With rev-vdW-DF2, we obtain for CH3N(CH3)CH2C(CH3)O(ads) → CH3CCH2N(CH3)CH3(ads) + O(ads) on NiAl(110) with mixed Al/Ni termination a TS C···O distance (bond cleavage) of 2.21 Å, a magnitude of the TS imaginary frequency with the slab atoms held fixed of 243 cm^-1, a total net Bader charge of the adsorbed species in the TS geometry of -1.64 e and a change in forward activation energy on including zero-point energy of -0.07 eV.

Calculations on the loss of one O atom from adsorbed HCO to the Ru(10-15) surface, leaving CH* and O* with rev-vdW-DF2 yield a TS C···O distance (bond cleavage) of 1.82 Å, a magnitude of the TS imaginary frequency with the slab atoms held fixed of 539 cm^-1, a total net Bader charge of the adsorbed species in the TS geometry of -1.05 e and a change in forward activation energy on including zero-point energy of -0.02 eV.